DFT results

tetragonal Rh2CoSn intermetallic (space group I4/mmm) | DFT-r2SCAN | mass per unit volume 10.83 g cm⁻³ | energy above the convex hull of competing phases 15 meV/atom | cohesive energy Ec 4.98 eV/atom | density of states at the Fermi level 0.35 per eV per atom
monoclinic Mg5Tl intermetallic (space group Cm) | DFT-r2SCAN | enthalpy of formation 0.01 eV/atom
tetragonal nickel titanium nitride (NiTiN) (space group P4/nmm) | DFT-r2SCAN | net magnetization 0.00 μ_B/atom
cubic cobalt zirconium germanide (Co2ZrGe) (space group Fm-3m) | DFT-r2SCAN | net magnetization 0.50 μ_B/atom
La2GeI2 (space group P-3m1) | DFT-PBE | net magnetization 0.00 μ_B/atom
tetragonal rubidium manganese fluoride (Rb2MnF5) (space group P4/mmm), bands: r2scan | constrained RPA (on r2SCAN's bands without spin) | partially screened Coulomb interaction U of the frontier d bands (cRPA) 7.1 eV | Hund's exchange JH of the frontier d bands from constrained RPA 0.54 eV | frontier d-band interaction-to-bandwidth ratio U/W (cRPA) 2.27 | ratio of the intersite electron-transfer energy cost to the hopping-induced orbital broadening 14.72
rhombohedral lithium chromium manganese arsenide (Li2CrMn2As3) (space group R-3m) | DFT-r2SCAN | mass per unit volume 4.76 g cm⁻³ | cohesive energy Ec 3.23 eV/atom
rhombohedral Lu2Co17 intermetallic (space group R-3m) | DFT-r2SCAN | mass per unit volume 9.60 g cm⁻³ | energy above the convex hull of competing phases -18 meV/atom | cohesive energy Ec 4.77 eV/atom | density of states at the Fermi level 0.84 per eV per atom; vs observed: Lu2Co17 (Th2Ni17 type, P63/mmc): density = 9.29 g/cm³ (X-ray density)
orthorhombic nickel bismuth sulfide (Ni3Bi2S2) (space group Imma), without spin polarization | DFT-r2SCAN | mass per unit volume 8.63 g cm⁻³ | cohesive energy Ec 3.74 eV/atom | density of states at the Fermi level 0.42 per eV per atom; vs observed: Ni3Bi2S2 (parkerite, Pmc21): density = 8.4 g/cm³
hexagonal CaZnSn intermetallic (space group P63mc) | DFT-PBE | mass per unit volume 5.14 g cm⁻³ | energy above the convex hull of competing phases -58 meV/atom | cohesive energy Ec 2.58 eV/atom | density of states at the Fermi level 0.127 per eV per atom
Fe2O3 (space group C2/m) | DFT-PBE | mass per unit volume 4.84 g cm⁻³ | energy above the convex hull of competing phases 14 meV/atom | cohesive energy Ec 5.11 eV/atom; vs observed: Fe2O3 (R-3c): cohesive energy = 2404.3 kJ/mol (298 K); Fe2O3 (α, R-3c): density = 5.24 g/cm³ (mineral)
tetragonal Fe2VAl intermetallic (space group P4/mmm) | DFT-r2SCAN | enthalpy of formation -0.19 eV/atom
monoclinic I5InSi (space group C2/c) | r2SCAN+rVV10 | calculated bandgap 1.15 eV
CsSnBr3 (space group P-1) | DFT-HSE06 | calculated minimum direct band gap 1.81 eV
tetragonal O4RuSb (space group I41md) | DFT-r2SCAN | mass per unit volume 7.04 g cm⁻³ | cohesive energy Ec 4.72 eV/atom
cubic aluminum molybdenum fluoride (AlMoF6) (space group Fm-3m) | DFT-PBE | shear modulus of elasticity 44 GPa | modulus of elasticity in tension 115 GPa